C5H13O3P (space group P21/c) / rVV10 / electron effective mass m*: 0.64 m₀
C14H10B2Cl4O4 (space group P-1, No. 2) / HSE06+D3(BJ) / electron effective mass m*: 3.53 m₀
C4H8N10O8 (space group P-1, No. 2) / r2SCAN+D4 (remark: doubtful) / electron effective mass m*: 4.44 m₀
NaCl (space group R3m), -3% biaxial strain in the (11-20) plane / PBEsol+D3 / electron effective mass m*: 0.47 m₀
Si3TeO8 (space group C2), on the lattice of TeSe3O8 / r2SCAN / electron effective mass m*: 1.75 m₀
Cd3PbSeTe3 (space group R3m, No. 160) / BLYP / electron effective mass m*: 0.14 m₀
Al3As2CuTe2 (space group P-4m2, No. 115) / mBJ / electron effective mass m*: 0.41 m₀
In2O7Ti2 (space group C2/m, No. 12) / vdW-DF / electron effective mass m*: 0.85 m₀
H6Mg2Ru (space group Fm-3m, No. 225), at a pressure of 12 GPa / LDA / electron effective mass m*: 0.66 m₀
Cs2HfBr5I (space group I4mm), -2% biaxial strain in the (110) plane / HLE17 (remark: doubtful) / electron effective mass m*: 2.56 m₀
Li2MgNa2Te4Zn (space group Cm, No. 8) / BLYP / electron effective mass m*: 0.17 m₀
MgPb2S6Zn3 (space group Pm, No. 6) / vdW-DF-C09 (remark: doubtful) / electron effective mass m*: 0.60 m₀
BiO2Sr2Te3Y (space group Cm, No. 8), +2.4% (001) biaxial strain / r2SCAN / electron effective mass m*: 0.74 m₀
cubic perovskite O3SiSr, -0.5% (001) biaxial strain / PBEsol / electron effective mass m*: 0.33 m₀
InVO4 (space group I41/a), on the lattice of ScVO4 / SCAN / electron effective mass m*: 1.26 m₀
LaS2Tl (space group R-3m, No. 166) / LDA / electron effective mass m*: 1.56 m₀
Hf3TiO8 (space group P-4m2), on the lattice of Hf3ZrO8 / SCAN / electron effective mass m*: 1.40 m₀
Au3CsRb2Sb2 (space group R-3m, No. 166) / OFR2 (remark: doubtful) / electron effective mass m*: 0.34 m₀
HgS2Se2Zn3 (space group Pmm2, No. 25) / HSE12s / electron effective mass m*: 0.14 m₀
BrCl4InK4 (space group Cm, No. 8), +2.4% (001) biaxial strain, out-of-plane dimension fixed / SOGGA (remark: doubtful) / electron effective mass m*: 0.68 m₀
LiVIrAl (space group F-43m) / HISS / electron effective mass m*: 1.20 m₀
AsBrC (space group R3m, No. 160) / PBEsol+D3 (remark: doubtful) / electron effective mass m*: 1.87 m₀
XeF2 (space group I4/mmm), +1.5% uniaxial strain along [001] / r2SCAN+rVV10 / electron effective mass m*: 1.72 m₀
CaBi2HfO6 (space group P-6m2) / AM05 / electron effective mass m*: 0.66 m₀